DFT results

formula  symmetry  case  method  result
MnTaF8  Cmmm  -  r²SCAN+U+rVV10  atomic volume 12.2 Å³/atom
Nd2GeS  No. 141  -  r²SCAN+rVV10  atomic volume 25.9 Å³/atom
MoVTi2  No. 216  -  DFT-PBE  calculated Eg 0.00 eV
Co4MnY  No. 191  transition: Curie  PBE force theorem  Curie–Weiss temperature from the magnetic force theorem 1175 K; width of the magnon spectrum from force-theorem calculations 642 meV; spin-wave stiffness constant (magnetic force theorem) 455 meV Å²